Task: estimate the DFT (r2SCAN) result for neutral antisite Pt on the Pd sublattice (11-fold site) in Pt<sub>2</sub>Pd<sub>7</sub> (P-62m, No. 189) (supercell of 27 atoms).
Answer: average outward displacement of the defect's nearest neighbors -0.004 Å and max. displacement of host atoms 0.014 Å

Task: estimate the r²SCAN+SOC result for the (10-10) facet of Ti<sub>2</sub>CSb (P6<sub>3</sub>/mmc, No. 194) (11.1 Å thick film) (remark: doubtful: it includes the strain energy of another functional's geometry).
Answer: surface energy 2.2 J/m2